| formula | system | theory | remark | Schottky barrier for electrons ΦBn (P away from the contact) [eV] | electron barrier Φe at the interface with positive bound polarization charge [eV] | p-type Schottky barrier with polarisation pointing away from the interface [eV] | hole SBH at the interface on the head side of the polarization vector [eV] |
|---|---|---|---|---|---|---|---|
| shorted KNbO3 FeCAP (P4mm phase, (001) orientation) with SrO-terminated SrIrO3(001) on both sides | 17 cation layers, NbO2-terminated, cubic perovskite SrIrO3 strained to match the film, abrupt interfaces, single domain | r2SCAN+rVV10 | the same calculation in HSE06 missed its lab check; sensitive to the k-mesh; carriers spilled into the film in r2SCAN+rVV10, so barriers and fields reflect a pinned band edge, not the interface | 0.08 | -0.51 | 1.90 | 2.49 |
| MFM capacitor at 0 V (ferroelectric: Pca21 HfO2 (001), both electrodes: Ni-terminated NiSi2 (001)) | 8 cation layers, fluorite (C1) NiSi2 pseudomorphic to the film, single ferroelectric domain, abrupt junctions, P relative to centrosymmetric cubic fluorite | r2SCAN+rVV10 | the same calculation in HSE06 missed its lab check; the electrode is strained by up to 6.7% | 2.88 | 2.99 | 2.10 | 1.99 |
| zero-bias MIM junction of FE ZrO2(001) (Pca2_1) with Ta(110) on both sides | single-domain ferroelectric 8 cation planes thick, misfit taken up by straining bcc Ta, abrupt interfaces, taking P = 0 for cubic fluorite | RPBE on r2SCAN+rVV10 geometries | the same calculation in HSE06 missed its lab check | 0.90 | 1.10 | 3.07 | 2.88 |
| wurtzite-type Al0.67Sc0.33N(0001) capacitor with N-terminated HfN(111) electrodes at zero bias | 8 cation planes in the film, cation-ordered with zigzag chains of the minority species, lattice mismatch taken up by straining the rock-salt HfN, sharp-interface monodomain model | RPBE on r2SCAN+rVV10 geometries | the same calculation in HSE06 missed its lab check; an electrode reconstructed | 1.72 | 0.97 | 1.06 | 1.82 |
| a shorted capacitor of wurtzite Al0.67Sc0.33N (0001) between Al(111) electrodes | 8 cation planes thick, ordered alloy with zigzag chains of the rarer cation, fcc Al strained to fit the film, abrupt single-domain model, with 1/3 H added for each outermost cation at its top interface, polarized away from the top interface | PBEsol on r2SCAN+rVV10 geometries | the same calculation in HSE06 missed its lab check; an electrode reconstructed | 0.78 | 0.91 | 2.09 | 1.96 |
| zero-bias MIM junction of FE ZrO2(001) (Pca2_1) with Ru(0001) on both sides | single-domain film of 8 cation planes, atomically sharp contacts to hcp ruthenium strained to match it, polarization with respect to the cubic fluorite phase | r2SCAN+rVV10 | the same calculation in HSE06 missed its lab check; the electrode is strained by up to 5.5% | 1.98 | 2.18 | 2.43 | 2.24 |
| wurtzite GaN(0001) capacitor with short-circuited Pd(111) electrodes | 8 cation layers thick, fcc Pd strained to match the film, abrupt interfaces, single domain | spin-polarized r2SCAN+rVV10 on geometries relaxed without spin | the same calculation in HSE06 missed its lab check; in GaN, electron barriers came out too high and hole barriers too low | 1.52 | 1.30 | 0.81 | 1.03 |
| shorted KNbO3-based FeCAP (P4mm phase, (001) orientation) with Al(001) electrodes | 16 cation planes thick, ending in NbO2 below and KO above, fcc Al strained to fit the film, abrupt single-domain model, polarized toward the top interface | r2SCAN+rVV10 | the same calculation in HSE06 missed its lab check; an electrode reconstructed; sensitive to the k-mesh; carriers spilled into the film in r2SCAN+rVV10, so barriers and fields reflect a pinned band edge, not the interface | -0.42 | -0.34 | 2.39 | 2.31 |
| zero-bias MIM junction of FE Hf0.5Zr0.5O2(111) (Pca2_1) with Co(0001) on both sides | thickness: 6 cation planes, alloy: ordered, electrodes: hcp Co strained to the film, model: abrupt single-domain, P reference: cubic fluorite | PBEsol with a finer k-mesh on r2SCAN+rVV10 geometries | the same calculation in HSE06 missed its lab check | 1.39 | 1.38 | 2.63 | 2.65 |
| wurtzite-type Al0.75Y0.25N(0001) capacitor with Nb-terminated NbN(111) electrodes at zero bias | 8 cation planes in the film, cation-ordered with zigzag chains of the minority species, lattice mismatch taken up by straining the rock-salt NbN, sharp-interface monodomain model | HSE06 band edges on the r2SCAN+rVV10 line-up | this method missed its lab check; the electrode is strained by up to 7.4%; an electrode reconstructed | 0.98 | 1.28 | 3.06 | 2.75 |
| zero-bias MIM junction of FE Hf0.5Zr0.5O2(001) (Pca2_1) with Mo(110) on both sides | 8 cation planes thick, ordered alloy, bcc Mo strained to fit the film, abrupt single-domain model, polarization counted from cubic fluorite, with Ti in place of all the outermost cations at its top interface, polarized toward the top interface | HSE06 band edges on the r2SCAN+rVV10 line-up | this method missed its lab check | 2.19 | 2.42 | 3.59 | 3.36 |
| zero-bias MIM junction of FE Hf0.5Zr0.5O2(001) (Pca2_1) with W(110) on both sides | 8 cation planes thick, ordered alloy, bcc W strained to fit the film, abrupt single-domain model, polarization counted from cubic fluorite, with 1/2 O removed and 1/2 N added for each outermost cation at its top interface, polarized toward the top interface | r2SCAN+rVV10 | the same calculation in HSE06 missed its lab check | 1.51 | 1.23 | 3.10 | 3.39 |
| zero-bias MIM junction of FE HfO2(001) (Pca2_1) with Re(0001) on both sides | single-domain film of 8 cation planes, atomically sharp contacts to hcp rhenium strained to match it, polarization with respect to the cubic fluorite phase | RPBE on r2SCAN+rVV10 geometries | the same calculation in HSE06 missed its lab check; the electrode is strained by up to 5.3% | 1.46 | 2.46 | 3.18 | 2.18 |
| wurtzite-type AlN(0001) capacitor with Ti-terminated TiN(111) electrodes at zero bias | 6 cation layers thick, rock-salt TiN strained to match the film, abrupt interfaces, single domain | PBEsol on r2SCAN+rVV10 geometries | the same calculation in HSE06 missed its lab check; the film is so thin that its interfaces distort its middle; sensitive to spin | 1.83 | 2.05 | 2.40 | 2.18 |
| a shorted capacitor of tetragonal (P4mm) PbTiO3 (001) between Ag(001) electrodes | 17 cation planes thick, ending in TiO2, fcc Ag strained to fit the film, abrupt single-domain model | HSE06 band edges on the r2SCAN+rVV10 line-up | this method missed its lab check; the electrode is strained by up to 5.0%; carriers spilled into the film in r2SCAN+rVV10, so barriers and fields reflect a pinned band edge, not the interface | 1.16 | -0.03 | 1.68 | 2.87 |
| shorted FeCAP made of (111)-oriented Pca21 Hf0.5Zr0.5O2 and (0001)-oriented, nitrogen-terminated MoN electrodes | 6-cation-plane slab with ordered cations, MoN in the NiAs structure epitaxially strained to the slab, atomically abrupt contacts, no domain walls, zero of polarization at cubic fluorite | LDA on r2SCAN+rVV10 geometries | the same calculation in HSE06 missed its lab check; the electrode is strained by up to 5.4%; an electrode reconstructed | 2.60 | 2.39 | 1.35 | 1.56 |
| a shorted capacitor of wurtzite GaN (0001) between Ta(110) electrodes | 8 cation planes thick, bcc Ta strained to fit the film, single domain | PBEsol with a finer k-mesh on r2SCAN+rVV10 geometries | the same calculation in HSE06 missed its lab check; an interface reacted; carriers spilled into the film in r2SCAN+rVV10, so barriers and fields reflect a pinned band edge, not the interface; in GaN, electron barriers came out too high and hole barriers too low | -0.51 | 0.75 | 2.38 | 1.13 |
| zero-bias MIM junction of FE Hf0.5Zr0.5O2(111) (Pca2_1) with Ru(0001) on both sides | thickness: 8 cation planes, alloy: ordered, electrodes: hcp Ru strained to the film, model: abrupt single-domain, P reference: cubic fluorite | TASK on r2SCAN+rVV10 geometries | the same calculation in HSE06 missed its lab check | 2.19 | 2.43 | 3.13 | 2.89 |
| NbN(110)/Pca2_1-Hf0.5Zr0.5O2(001)/NbN(110) heterostructure under short-circuit boundary conditions | single-domain ordered-alloy slab with 8 cation planes, rock-salt-structured NbN strained to match it, abrupt contacts, P = 0 for cubic fluorite | HSE06 band edges on the r2SCAN+rVV10 line-up | this method missed its lab check | 2.20 | 0.85 | 3.55 | 4.90 |
| zero-bias (short-circuit) FE-HfO2(001) (Pca2_1) capacitor with two NiO2-terminated LaNiO3(001) contacts | 8 cation planes thick, cubic perovskite LaNiO3 strained to fit the film, abrupt single-domain model, polarization counted from cubic fluorite | PBEsol with a finer k-mesh on r2SCAN+rVV10 geometries | the same calculation in HSE06 missed its lab check; the electrode is strained by up to 6.6%; an electrode reconstructed; a band edge is near the Fermi level in r2SCAN+rVV10, so carriers may spill into the film | 4.26 | 4.08 | 0.11 | 0.29 |
| a shorted capacitor of polar (Pca21) Hf0.5Zr0.5O2 (111) between Pd(111) electrodes | 6 cation planes thick, ordered alloy, fcc Pd strained to fit the film, abrupt single-domain model, polarization counted from cubic fluorite | RPBE on r2SCAN+rVV10 geometries | the same calculation in HSE06 missed its lab check | 2.13 | 1.97 | 2.00 | 2.16 |
| shorted FeCAP made of (001)-oriented Pca21 Hf0.5Zr0.5O2 and (0001)-oriented, zirconium-terminated ZrB2 electrodes | 8-cation-plane slab with ordered cations, ZrB2 in the AlB2 structure epitaxially strained to the slab, atomically abrupt contacts, no domain walls, zero of polarization at cubic fluorite | LDA on r2SCAN+rVV10 geometries | the same calculation in HSE06 missed its lab check; the film became distorted at an interface | 0.71 | 0.41 | 3.26 | 3.57 |
| wurtzite Al0.75Sc0.25N(0001) capacitor with short-circuited Mo(110) electrodes | 8 cation monolayers, alloy ordered with zigzag chains of the minor cation, misfit taken up by straining the bcc Mo, atomically abrupt interfaces, no domain walls | HSE06 band edges on the r2SCAN+rVV10 line-up | this method missed its lab check; the electrode is strained by up to 6.3% | 1.78 | 2.58 | 3.35 | 2.54 |
| a shorted capacitor of wurtzite Al0.75Y0.25N (0001) between Si-ended NiSi2(111) electrodes | 8 cation planes thick, ordered alloy with zigzag chains of the rarer cation, fluorite-type NiSi2 strained to fit the film, abrupt single-domain model | HSE06 band edges on the r2SCAN+rVV10 line-up | this method missed its lab check | 1.65 | 1.29 | 2.37 | 2.73 |